Simulation summary

GdLaPd4 [F-43m] was studied in PET-OMat-S (machine-learned potential), where its V/N equals 19.8 Å³ per atom.